At the r2SCAN meta-GGA level, the (021) surface of La23RuO26(O2)11 (Pm) (remark: may be polar) shows a γ_surf of 0.79 J m⁻².

According to HSE06 hybrid DFT, Hf2Ti9SbO24 (P2) has a ρ_calc of 5.58 g/cm3 and a signed distance to the hull of all other phases (positive above) of 55 meV atom⁻¹.

At the r2SCAN meta-GGA level, monoclinic HfO2 (P21/c) (no spin) shows a ρ_calc of 10.10 g/cm3 and an energy of cohesion of 7.82 eV atom⁻¹. Experiment gives HfO2 (monoclinic, P21/c) a cohesive energy of 7.6959 eV per atom (0 K). Experiment gives HfO2 (monoclinic, baddeleyite type, P21/c) a density of 10.108 g/cm³ (298 K, X-ray density).

At the HSE06 hybrid DFT level, LaAl3C3 (R3m) shows a computed band gap Eg of 1.05 eV.

According to r2SCAN+rVV10, the (201) face of CdBe3Se4 (P2_1) has a γ_surf of 0.58 J m⁻².

At the r2SCAN meta-GGA level, Pd5Pb3 (Pmma) shows a ΔHf of -0.28 eV atom⁻¹.

According to r2SCAN+U+rVV10, the (100) face of Cu7O8 (C2/m) has a WF of 6.53 eV.

According to DFT (PBEsol), Hf2AlGe (Amm2) has a shear modulus of 71 GPa and a Young's modulus of elasticity of 181 GPa.